DFT results

Calculations on monoclinic TiCrPd₄ (C2/m) with r²SCAN (remark: not the ground state; doubtful) yield a lowest q = 0 optical phonon frequency ν_opt (minus sign if imaginary) of 80.12 1/cm. Calculations on trigonal ordered Mg₀.₅Zn₀.₅Te (P3m1) with r²SCAN yield a mean atomic volume of 31.1 Å³/atom. Calculations on orthorhombic MgYNO (Pca2₁) with r²SCAN yield a θ_D^el of 594.5 K. With HSE, we obtain for RbBrCl2 (R-3m) (+1% biaxial strain in the (0001) plane) an average electron effective mass of 0.96 mₑ. With PET-OMat-S (machine-learned potential), we obtain for C3Si7 (Cm) (+2.4% biaxial strain in the (001) plane, other dimensions held) a strain-induced change in total energy of 14.73 meV/atom and a mean biaxial stress (tension positive) of 6.910 GPa. Calculations on trigonal ordered Hf₀.₈Zr₀.₂SSe (P3m1) with EV93 yield an average electron effective mass of 0.70 mₑ. Calculations on monoclinic Mn₃Pd₇ (C2/m) (FM state) with BEEF-vdW yield a magnetization M of 1.37 μB per atom. With SCAN, we obtain for SnMg2F6 (P-62m) an average electron effective mass of 0.62 mₑ. Calculations on NaLi3Nb4O12 (Im-3m) with HSE yield a calculated energy gap of 3.05 eV. With r²SCAN, we obtain for tetragonal ordered Ge₀.₅Sn₀.₅TiC (I4̄m2) a formation energy of 0.31 eV/atom. With SCAN, we obtain for orthorhombic Zr₃Pd₃Al₂Ga (Amm2) (Amm2 ordered phase, 50% dissimilar pairs) (remark: doubtful: it includes the strain energy of another functional's geometry) an E − E(Amm2 order, 33% unlike pairs) of 0.376 meV/atom. With HSE, we obtain for orthorhombic PbSnTeSe (Pmm2) (-1.5% uniaxial strain parallel to [100]) a calculated direct band gap of 0.262 eV, a strain-induced change in total energy of 1.120 meV/atom and a uniaxial stress (tension positive) of -0.754 GPa. With r²SCAN, we obtain for triclinic CoNiV₄Se₈ (P1̄) (under an applied pressure of 15 GPa) a density of states within about 0.4 eV of the Fermi energy of 0.590 states/eV per atom. With vdW-DF-C09, we obtain for tetragonal SrY₂H₈ (P4/mmm) a lowest q = 0 optical phonon frequency ν_opt (minus sign if imaginary) of -956.8 1/cm. With HSE, we obtain for trigonal MgLaNi₂Ga₂ (P3̄m1) (+0.8% equibiaxial strain in (0001)) a density of states within about 0.2 eV of the Fermi energy of 0.427 states/eV per atom. With r²SCAN, we obtain for monoclinic Al₂Sn₂O₇ (C2/c) (in the unit cell of Al₂Ge₂O₇) a mean nearest-neighbour (NN) spacing of 1.815 angstrom and an average Sn-site bond length (4 nearest neighbors) of 1.944 angstrom.